First-principles data

The point defect Co_i in Ge (at the measured lattice, charge +1, spin 1, about Td symmetry, nucleus: Ge with 4 Ge at 2.45 Å, 4.69 Å from the atom with the most spin, mean of 12 alike) was studied in r²SCAN on HSE06 geometries (remark: the isotropic part lacks core polarization), where its ⁷³Ge isotropic HF parameter a equals -2.09 MHz and its uniaxial part (A∥ − A_iso)/2 of the Ge-73 hyperfine tensor equals -0.24 MHz.
Within PBEsol on HSE06 geometries, the point defect Fe_Si in zinc-blende Si0.5Ge0.5 (F-43m) (an ordered alloy, charge 0, spin 2, about C3v symmetry, nucleus: Ge with 3 Si at 2.39 to 2.40 Å and 1 Fe at 2.47 Å, 2.47 Å from the atom with the most spin) (remark: not a gapped ground state in this method; the isotropic part lacks core polarization) is found to have a ⁷³Ge isotropic HF parameter a of 1.34 MHz and a uniaxial part (A∥ − A_iso)/2 of the Ge-73 hyperfine tensor of 0.45 MHz.